DFT results

crystal & space group & case & theory & result \\
\hline
FePt4Zn(110) slab & P4/mmm & thickness t = 7.7 Å & HSE03 & density of states within about 0.2 eV of the Fermi level 0.404 states/eV per atom; spin polarisation near the Fermi level -6.29 %; largest spin moment on one atom 3.732 μB \\
La3CoC4 & P-1 & - & DFT-PBEsol & lattice constant a 3.769 Å; lattice constant b 4.292 Å; lattice constant c 8.412 Å; density 6.624 g/cm³; mean distance to the nearest neighbour 1.882 Å; mean distance from Co to its 2 nearest neighbours 1.794 Å \\